First-principles data

* Y2HfTiZn12 intermetallic (space group P-6m2, hexagonal): rSCAN density of states within about 0.4 eV of the Fermi level 0.442 states/eV per atom
* MgHf4TiNi6 intermetallic (space group Imm2, orthorhombic): vdW-DF2 density of states within about 0.4 eV of the Fermi level 0.818 states/eV per atom
* V3As2 (space group P4/m), -4.5% biaxial strain in the (110) plane, other dimensions held: PBEsol density of states within about 0.4 eV of the Fermi level 0.781 states/eV per atom, spin polarisation near the Fermi level 4.26 %, largest spin moment on one atom 0.375 μB, mean in-plane stress, positive in tension -21.64 GPa
* Sc4Ru3Pd intermetallic (space group P4/mmm, tetragonal): GAM density of states within about 0.4 eV of the Fermi level 0.693 states/eV per atom